Simulation summary

Formula; Symmetry; Case; Method; Remark; Net moment [μB per atom]
tetragonal YErPd2As2P2; P4mm; (1+1) SL; PBEsol+U; -; 0.37
hexagonal LaAmI6 (lanthanum americium iodide); P-6; (1+1) SL; PBEsol+U; -; 0.76
tetragonal Mg-Cd-Co-Cu compound Mg2Cd2CoCu3; P4/mmm; (2+2) SL; HSE; doubtful: differences from other cells or methods may come from unequal k-meshes, smearings or other settings; 0.22
monoclinic Cs2NiRhS4 (cesium nickel rhodium sulfide); P2/m; (1+1) SL; r²SCAN; -; 0.12
tetragonal Hf-Fe-Zn-Ag compound HfFeZn2Ag2; P-4m2; (2+2) SL; AM05; -; 0.28
orthorhombic Co-Cu-Pd compound Co2Cu3Pd3; Pmmm; (1+1) SL; v2-sregTM; doubtful: the run may have ended in a false, metastable or unconverged electronic or spin state; 0.56
tetragonal U2SbAsSe2; P-4m2; (1+1) SL; GGA-PBEsol; -; 0.81
Ba2CrWNi2As4; C222; 1 + 1 superlattice; TM; -; 0.36